When Ag₂Ga (No. 189) (at 1.5 GPa) is calculated with rSCAN (remark: doubtful), the total density of states (TDOS) at EF is 0.340 states/eV per atom.